Computed values

Crystal	Symmetry	Case	Method	Remark	Result
diaspore-type HGaO2	-	(010) face, 6.0 Å thick	DFT-PBEsol	-	extent of the slab's atomic coordinates along the surface normal 5.024 Å; shortest nearest-neighbor distance 1.028 Å
CuH2	P42/mnm, No. 136	(100) face, 8.3 Å thick	DFT (LDA)	-	extent of the slab's atomic coordinates along the surface normal 8.122 Å; shortest nearest-neighbor distance 1.623 Å
stishovite (SiO2)	P42/mnm, No. 136	(001) face, 5.4 Å thick	DFT-PBEsol	doubtful	extent of the slab's atomic coordinates along the surface normal 6.064 Å
NaHFCl	R3m	(11-20) surface, 6.1 Å film	DFT-PBE	-	extent of the slab's atomic coordinates along the surface normal 4.408 Å; shortest nearest-neighbor distance 1.016 Å
Cs5Sr2BiSb2	I4mm, No. 107	(100) face, 6.0 Å thick	DFT-PBE	doubtful: the cells may differ in a second way, such as a distortion that only some of them made, so their differences needn't come from the stated change	extent of the slab's atomic coordinates along the surface normal 9.367 Å
HCdOCl	P63mc	(11-20) surface, 5.5 Å film	DFT (r2SCAN)	-	extent of the slab's atomic coordinates along the surface normal 4.832 Å; shortest nearest-neighbor distance 0.965 Å
ScZn2Te3H	P-6m2, No. 187	(11-20) face, 5.8 Å thick	DFT-PBEsol	-	extent of the slab's atomic coordinates along the surface normal 6.465 Å; shortest nearest-neighbor distance 1.917 Å
BaH2	Pnma	(001) surface, 7.8 Å film	DFT-PBEsol	-	extent of the slab's atomic coordinates along the surface normal 5.948 Å; shortest nearest-neighbor distance 2.546 Å
Li2ClBr	P3m1, No. 156	(11-20) face, 4.0 Å thick	DFT-PBEsol	-	extent of the slab's atomic coordinates along the surface normal 2.401 Å